DFT results

With r²SCAN+rVV10, we obtain for initially clean Rh(100) after adsorption of 10.5 I atoms per nm² (surface unit cell of 1.15 nm²) (remark: a rebuilt layer, which a real surface needn't reach; from a provisional projection; its electronic state is in doubt; r2SCAN+rVV10's magnetism here may be an artefact) a mean ICOHP of the intact back bonds to Rh before the modification (surface Rh bonded to 2 I of the added atoms) of -1.33 eV and a mean ICOHP of the intact back bonds to Rh after the modification (surface Rh bonded to 2 I of the added atoms) of -1.22 eV.